At the r²SCAN+rVV10 with HSE06 band edges level, the orthorhombic Si2N2O(110)/cubic HfO2(110) heterointerface, coincidence cell 2 shows a valence band lineup (Si2N2O measured from HfO2) of 0.862 eV and a conduction band lineup (Si2N2O measured from HfO2) of 2.08 eV.
At the r²SCAN+rVV10 with HSE06 band edges level, Cmce P(010) on I4/mmm Sr2ZnN2(001) shows a valence band lineup (P measured from Sr2ZnN2) of 0.258 eV and a conduction band lineup (P measured from Sr2ZnN2) of -0.970 eV.
According to r²SCAN+rVV10 with HSE06 band edges, the rhombohedral CdCl2(0001)/hexagonal ZnO(0001)A heterointerface has a valence band lineup (CdCl2 measured from ZnO) of -1.80 eV and a conduction band lineup (CdCl2 measured from ZnO) of 0.538 eV.
At the r²SCAN+rVV10 with HSE06 band edges level, the cubic BP(110)/TiO2(101) [I41/amd] heterointerface shows a valence band lineup (BP measured from TiO2) of 2.73 eV and a conduction band lineup (BP measured from TiO2) of 1.08 eV.
According to r²SCAN+rVV10 with HSE06 band edges, the brownmillerite Ba2In2O5(100)/tetragonal MgH2(110) heterointerface has a valence band lineup (Ba2In2O5 measured from MgH2) of 1.91 eV and a conduction band lineup (Ba2In2O5 measured from MgH2) of -0.786 eV.
According to r²SCAN+rVV10 with HSE06 band edges, the orthorhombic GeS(100)/hexagonal MoTe2(0001) heterointerface has a valence band lineup (GeS measured from MoTe2) of -0.0108 eV and a conduction band lineup (GeS measured from MoTe2) of 0.469 eV.
At the r²SCAN+rVV10 with HSE06 band edges level, the cubic LiBr(100)/tetragonal SnO2(100) heterointerface, coincidence cell 2 shows a valence band lineup (LiBr measured from SnO2) of 1.73 eV and a conduction band lineup (LiBr measured from SnO2) of 5.02 eV.
At the r²SCAN+rVV10 with HSE06 band edges level, the cubic CaS(100)/cubic AlP(110) heterointerface shows a valence band lineup (CaS measured from AlP) of -0.414 eV and a conduction band lineup (CaS measured from AlP) of 0.716 eV.
According to r²SCAN+rVV10 with HSE06 band edges, the SiO2(001) [P41212]/orthorhombic Mg2SiO4(010) heterointerface has a valence band lineup (SiO2 measured from Mg2SiO4) of -0.975 eV and a conduction band lineup (SiO2 measured from Mg2SiO4) of -0.201 eV.
At the r²SCAN+rVV10 with HSE06 band edges level, the pyrochlore La2Zr2O7(110)/cuprite Cu2O(110) heterointerface shows a valence band lineup (La2Zr2O7 measured from Cu2O) of -2.30 eV and a conduction band lineup (La2Zr2O7 measured from Cu2O) of 1.29 eV.
According to r²SCAN+rVV10 with HSE06 band edges, the half-Heusler NdPdBi(110)/cubic Ge(110) heterointerface (remark: 4f levels left out) has a valence band lineup (NdPdBi measured from Ge) of -0.106 eV and a conduction band lineup (NdPdBi measured from Ge) of -0.564 eV.
At the r²SCAN+rVV10 with HSE06 band edges level, the cubic PbTiO3(110)/orthorhombic Ag2GeO3(001) heterointerface shows a valence band lineup (PbTiO3 measured from Ag2GeO3) of -0.229 eV and a conduction band lineup (PbTiO3 measured from Ag2GeO3) of 1.24 eV.
According to r²SCAN+rVV10 with HSE06 band edges, the tetragonal Bi2OS2(001)/cubic Si(100) heterointerface has a valence band lineup (Bi2OS2 measured from Si) of -0.848 eV and a conduction band lineup (Bi2OS2 measured from Si) of -1.02 eV.
At the r²SCAN+rVV10 with HSE06 band edges level, the rhombohedral RbErO2(10-11)/chalcopyrite MgGeP2(110) heterointerface (remark: 4f levels left out) shows a valence band lineup (RbErO2 measured from MgGeP2) of -2.61 eV and a conduction band lineup (RbErO2 measured from MgGeP2) of 0.393 eV.
According to r²SCAN+rVV10 with HSE06 band edges, F-43m HfPdSn(100) on I-42m Cu2CdSnTe4(001) has a valence band lineup (HfPdSn measured from Cu2CdSnTe4) of 0.132 eV and a conduction band lineup (HfPdSn measured from Cu2CdSnTe4) of 0.200 eV.
At the r²SCAN+rVV10 with HSE06 band edges level, the cubic ScAuSn(100)/orthorhombic OsAs2(101) heterointerface shows a valence band lineup (ScAuSn measured from OsAs2) of 0.559 eV and a conduction band lineup (ScAuSn measured from OsAs2) of -0.540 eV.
According to r²SCAN+rVV10 with HSE06 band edges, P21/m HfSe3(101) on F-43m GaAs(100) has a valence band lineup (HfSe3 measured from GaAs) of 0.0729 eV and a conduction band lineup (HfSe3 measured from GaAs) of -0.406 eV.
According to r²SCAN+rVV10 with HSE06 band edges, Immm Na2PtO2(010) on F-43m ScPtSb(110), fit 2 has a valence band lineup (Na2PtO2 measured from ScPtSb) of -1.97 eV and a conduction band lineup (Na2PtO2 measured from ScPtSb) of 0.439 eV.
At the r²SCAN+rVV10 with HSE06 band edges level, the cubic BaF2(111)/hexagonal Li3P(0001) heterointerface, coincidence cell 2 shows a valence band lineup (BaF2 measured from Li3P) of -5.86 eV and a conduction band lineup (BaF2 measured from Li3P) of 1.69 eV.
At the r²SCAN+rVV10 with HSE06 band edges level, Immm RbO(001) on Pnma CaZrO3(001) shows a valence band lineup (RbO measured from CaZrO3) of 4.42 eV and a conduction band lineup (RbO measured from CaZrO3) of 2.28 eV.
According to r²SCAN+rVV10 with HSE06 band edges, the monoclinic Ga2Se3(010)/orthorhombic BaTiO3(010) heterointerface has a valence band lineup (Ga2Se3 measured from BaTiO3) of 2.46 eV and a conduction band lineup (Ga2Se3 measured from BaTiO3) of 1.00 eV.
At the r²SCAN+rVV10 with HSE06 band edges level, the tetragonal ZrO2(100)/orthorhombic ScAlO3(001) heterointerface shows a valence band lineup (ZrO2 measured from ScAlO3) of -0.338 eV and a conduction band lineup (ZrO2 measured from ScAlO3) of -1.18 eV.
At the r²SCAN+rVV10 with HSE06 band edges level, the cubic AgBr(100)/L-Mg2NF(001) heterointerface shows a valence band lineup (AgBr measured from Mg2NF) of 0.218 eV and a conduction band lineup (AgBr measured from Mg2NF) of -1.51 eV.
At the r²SCAN+rVV10 with HSE06 band edges level, the cubic PbS(110)/half-Heusler NdPdBi(110) heterointerface, coincidence cell 2 (remark: 4f levels left out) shows a valence band lineup (PbS measured from NdPdBi) of -0.931 eV and a conduction band lineup (PbS measured from NdPdBi) of -0.701 eV.